Calculated properties

gaseous AlH3(PMe3), name: trihydrido(trimethylphosphine)aluminium; ωB97X-D3(BJ); Al partial atomic charge (Hirshfeld) 0.19 e; Hirshfeld partial charge of each terminal H ligand at the Al center -0.19 e; Hirshfeld charge on the trimethylphosphine ligand 0.38 e
gaseous AlH2(CF3)⁺, doublet, rearranged, cation of: dihydrido(trifluoromethyl)aluminium; ωB97X-D3(BJ); Al partial atomic charge (Hirshfeld) 0.80 e; q_Hirshfeld per H atom -0.08 e; Hirshfeld ρs(Al) 0.01; Hirshfeld spin population on each H atom 0.00
gaseous Al(tBu)Cl2, name: (tert-butyl)dichloroaluminium; ωB97X-D3(BJ); Al partial atomic charge (Hirshfeld) 0.53 e; Hirshfeld charge of the tBu ligand -0.11 e; q_Hirshfeld per Cl atom -0.21 e
gaseous AlPhCl2⁺, doublet, cation of: dichloro(phenyl)aluminium; ωB97X-D3(BJ); Al partial atomic charge (Hirshfeld) 0.59 e; Hirshfeld charge on the phenyl ligand 0.70 e; q_Hirshfeld per Cl atom -0.14 e; Hirshfeld ρs(Al) 0.00; Hirshfeld spin population on the phenyl ligand 1; Hirshfeld spin population on each Cl atom 0.00
gaseous AlMe2(dmp), name: (3-dimethylaminopropyl)dimethylaluminium; ωB97X-D3(BJ); Al partial atomic charge (Hirshfeld) 0.42 e; sum of Hirshfeld atomic charges within each CH3 ligand -0.25 e; Hirshfeld charge on the 3-dimethylaminopropyl ligand 0.07 e
gaseous AlHBr⁺, singlet, cation of: bromohydridoaluminium; ωB97X-D3(BJ); Al partial atomic charge (Hirshfeld) 0.95 e; H partial atomic charge (Hirshfeld) -0.02 e; Br partial atomic charge (Hirshfeld) 0.08 e
gaseous AlCl2(OMe)⁻, doublet, anion of: dichloro(methoxo)aluminium; ωB97X-D3(BJ); Al partial atomic charge (Hirshfeld) 0.16 e; q_Hirshfeld per Cl atom -0.37 e; methoxo ligand charge (Hirshfeld) -0.41 e; Hirshfeld ρs(Al) 0.80; Hirshfeld spin population on each Cl atom 0.08; Hirshfeld spin population of the methoxide ligand 0.05
gaseous AlCl3(SMe2)⁻, doublet, in loosely held pieces, anion of: trichloro(dimethyl sulfide)aluminium; ωB97X-D3(BJ); Al partial atomic charge (Hirshfeld) 0.32 e; min. signed Hirshfeld charge on one Cl atom -0.33 e; max. Hirshfeld charge on one Cl atom -0.31 e; Hirshfeld ρs(Al) 0.00; Hirshfeld spin population on each Cl atom 0.00
gaseous AlCl(OSiMe3)⁺, singlet, rearranged, cation of: chloro(trimethylsiloxo)aluminium; ωB97X-D3(BJ); Al partial atomic charge (Hirshfeld) 0.75 e; Cl partial atomic charge (Hirshfeld) -0.08 e
gaseous AlOBr, name: bromooxoaluminium; ωB97X-D3(BJ); Al partial atomic charge (Hirshfeld) 0.67 e; O partial atomic charge (Hirshfeld) -0.58 e; Br partial atomic charge (Hirshfeld) -0.09 e
gaseous AlCpH⁺, singlet, cation of: (cyclopentadienyl)hydridoaluminium; ωB97X-D3(BJ); Al partial atomic charge (Hirshfeld) 0.69 e; cyclopentadienyl Hirshfeld charge q(Cp) 0.37 e; Hirshfeld partial charge on the terminal hydrogen bound to the central aluminum -0.06 e
gaseous Al(Me-amd)⁺, doublet, cation of: (N,N'-dimethylacetamidinato)aluminium; ωB97X-D3(BJ); Al partial atomic charge (Hirshfeld) 0.72 e; Hirshfeld charge on the N,N'-dimethylacetamidinato ligand 0.28 e; Hirshfeld ρs(Al) 0.82; Hirshfeld spin population on the N,N'-dimethylacetamidinato ligand 0.17
gaseous AlHCl2, name: dichlorohydridoaluminium; ωB97X-D3(BJ); Al partial atomic charge (Hirshfeld) 0.53 e; H partial atomic charge (Hirshfeld) -0.13 e; q_Hirshfeld per Cl atom -0.20 e
gaseous AlH2Me, name: dihydrido(methyl)aluminium; ωB97X-D3(BJ); Al partial atomic charge (Hirshfeld) 0.52 e; Hirshfeld partial charge of each terminal H ligand at the Al center -0.17 e; q_Hirshfeld(CH₃) -0.18 e
gaseous AlHF⁻, singlet, anion of: fluorohydridoaluminium; ωB97X-D3(BJ); Al partial atomic charge (Hirshfeld) -0.29 e; H partial atomic charge (Hirshfeld) -0.29 e; F partial atomic charge (Hirshfeld) -0.41 e
gaseous AlCl(OEt)⁻, singlet, anion of: chloro(ethoxo)aluminium; ωB97X-D3(BJ); Al partial atomic charge (Hirshfeld) -0.12 e; Cl partial atomic charge (Hirshfeld) -0.43 e; q_Hirshfeld(OEt) -0.45 e